Simulation summary

According to r²SCAN+U, the lanthanum chromium oxide LaCrO₃ in Pnma (temperature: 600) (remark: without scattering by spins) has a largest eigenvalue of κ_lat (r2SCAN+U, phonon BTE, T = 600 K) of 3.45 W m⁻¹ K⁻¹, a κl,avg (600 K, isotopically pure, BTE, r²SCAN+U) of 3.20 W m⁻¹ K⁻¹, a κL along a at 600 K (BTE, r2SCAN+U) of 3.37 W m⁻¹ K⁻¹, a b-axis lattice thermal conductivity κl at T = 600 K from Boltzmann transport theory at the r²SCAN+U level of 2.74 W m⁻¹ K⁻¹ and a lattice thermal conductivity along the c axis at 600 K (BTE, r2SCAN+U) of 3.45 W m⁻¹ K⁻¹.
According to r²SCAN+U, CaCr2O4 in Fd-3m (temperature: 600) (remark: without scattering by spins) has a largest eigenvalue of κ_lat (r2SCAN+U, phonon BTE, T = 600 K) of 8.52 W m⁻¹ K⁻¹, a κl,avg (600 K, isotopically pure, BTE, r²SCAN+U) of 8.56 W m⁻¹ K⁻¹, a κL along a at 600 K (BTE, r2SCAN+U) of 8.52 W m⁻¹ K⁻¹, a b-axis lattice thermal conductivity κl at T = 600 K from Boltzmann transport theory at the r²SCAN+U level of 8.52 W m⁻¹ K⁻¹ and a lattice thermal conductivity along the c axis at 600 K (BTE, r2SCAN+U) of 8.52 W m⁻¹ K⁻¹.
According to r²SCAN+U, the radium uranium oxide Ra₂U₂O₇ in Imma (temperature: 600) (remark: without scattering by spins) has a largest eigenvalue of κ_lat (r2SCAN+U, phonon BTE, T = 600 K) of 1.20 W m⁻¹ K⁻¹, a κl,avg (600 K, isotopically pure, BTE, r²SCAN+U) of 1.17 W m⁻¹ K⁻¹, a κL along a at 600 K (BTE, r2SCAN+U) of 1.12 W m⁻¹ K⁻¹, a b-axis lattice thermal conductivity κl at T = 600 K from Boltzmann transport theory at the r²SCAN+U level of 1.20 W m⁻¹ K⁻¹ and a lattice thermal conductivity along the c axis at 600 K (BTE, r2SCAN+U) of 1.20 W m⁻¹ K⁻¹.